Calculations on MgZnO<sub>2</sub> in No. 166 with AM05 yield an energy relative to the Cm structure of -50.97 meV/atom. With bond-order (force field), we obtain for Cd<sub>2</sub>SeTe in No. 156 an energy relative to the Cm structure of 6.31 meV/atom. Calculations on 6H-SiC in No. 186 (initialized in the P63mc phase) with DFT (r2SCAN) yield an energy relative to the Cm structure of -713.3 meV/atom. Calculations on SiGe in P63/mmc with DFT (r2SCAN) (remark: doubtful: it includes the strain energy of another functional's geometry) yield an energy relative to the Cm structure of 451.4 meV/atom. Calculations on CuAu-ordered GaAlN<sub>2</sub> in No. 115 with DFT (PBE) yield an energy relative to the Cm structure of 9.00 meV/atom. With rev-vdW-DF2, we obtain for TlSe-type InGaSe<sub>2</sub> (remark: doubtful) an energy relative to the Cm structure of 8.15 meV/atom. With WC, we obtain for InAlSb<sub>2</sub> in No. 160 an energy relative to the Cm structure of -94.25 meV/atom. Calculations on CuPt-ordered InGaSb<sub>2</sub> in No. 160 with DFT (PBEsol) yield an energy relative to the Cm structure of -78.51 meV/atom. With DFT (PBEsol), we obtain for zincblende SiSn an energy relative to the Cm structure of -5.97 meV/atom. Calculations on CuZr in No. 166 with DFT (PBE) (remark: doubtful: it includes the strain energy of another functional's geometry) yield an energy relative to the Cm structure of 298.1 meV/atom. With PET-OMat-S (machine-learned potential), we obtain for SnSi<sub>2</sub> in No. 139 an energy relative to the Cm structure of 249.0 meV/atom. Calculations on BAlN<sub>2</sub> in No. 115 with rSCAN yield an energy relative to the Cm structure of 7.86 meV/atom. With DFT (r2SCAN), we obtain for orthorhombic perovskite CdSnO<sub>3</sub> (remark: doubtful: it includes the strain energy of another functional's geometry) an energy relative to the Cm structure of -123.8 meV/atom. Calculations on Ta<sub>2</sub>O<sub>5</sub> in No. 65 with DFT (r2SCAN) yield an energy relative to the Cm structure of -43.84 meV/atom. Calculations on In<sub>2</sub>PAs in No. 160 with PBE+D3(BJ) yield an energy relative to the Cm structure of 2.42 meV/atom. With BLYP, we obtain for Pb<sub>2</sub>ZrTiO<sub>6</sub> in No. 160 an energy relative to the Cm structure of 13.47 meV/atom. Calculations on ilmenite-type ZnSnO<sub>3</sub> in No. 148 with LDA+U (remark: doubtful: it includes the strain energy of another functional's geometry) yield an energy relative to the Cm structure of -142.2 meV/atom. Calculations on CuAu-ordered GaAlAs2 in P-4m2 with DFT-LDA yield an energy relative to the Cm structure of -6.17 meV/atom. With PET-OMat-S (machine-learned potential), we obtain for VNbO4 in Cmmm an energy relative to the Cm structure of -30.84 meV/atom. Calculations on Zn<sub>2</sub>SSe in No. 115 with vdW-DF-cx yield an energy relative to the Cm structure of 3.67 meV/atom. Calculations on TiVO<sub>4</sub> in No. 31 with DFT-LDA (remark: doubtful: it includes the strain energy of another functional's geometry) yield an energy relative to the Cm structure of 19.93 meV/atom. Calculations on SnGe in No. 186 with PET-OMAD-S (machine-learned potential) yield an energy relative to the Cm structure of -39.04 meV/atom. With revPBE, we obtain for Pb2ZrHfO6 in R3m (remark: doubtful: it includes the strain energy of another functional's geometry) an energy relative to the Cm structure of 0.46 meV/atom. Calculations on CuPt-ordered InGaAs<sub>2</sub> with DFT (r2SCAN) (remark: doubtful: it includes the strain energy of another functional's geometry) yield an energy relative to the Cm structure of 2.36 meV/atom. Calculations on ZnSiO<sub>3</sub> in No. 72 with revPBE+D3(BJ) (remark: doubtful: it includes the strain energy of another functional's geometry) yield an energy relative to the Cm structure of -90.98 meV/atom. With DFT (PBE), we obtain for stishovite (SiO<sub>2</sub>) (remark: doubtful) an energy relative to the Cm structure of 183.6 meV/atom. With MACE-MPA-0 (machine-learned potential), we obtain for orthorhombic LaYO3 in Pnma (started as Pnma) an energy relative to the Cm structure of -19.61 meV/atom. Calculations on AuIn in Pm-3m with PBE+D3(BJ) (remark: doubtful: it includes the strain energy of another functional's geometry) yield an energy relative to the Cm structure of -26.81 meV/atom. With WC, we obtain for zincblende GeC an energy relative to the Cm structure of -388.5 meV/atom. With DFT (PBEsol), we obtain for PbSnS2 in Pmc21 (remark: doubtful: it includes the strain energy of another functional's geometry) an energy relative to the Cm structure of -7.36 meV/atom. Calculations on wurtzite ZnS in No. 186 (initialized in the wurtzite phase) with DFT (PBE) yield an energy relative to the Cm structure of 2.14 meV/atom. With PBEsol+D3(BJ), we obtain for InAlN2 in Pna21 (remark: doubtful: it includes the strain energy of another functional's geometry) an energy relative to the Cm structure of -84.71 meV/atom.